MgY2Pd3 in P4/mmm was studied in LDA, where its density of states within about 0.4 eV of the Fermi energy equals 0.476 states/eV per atom.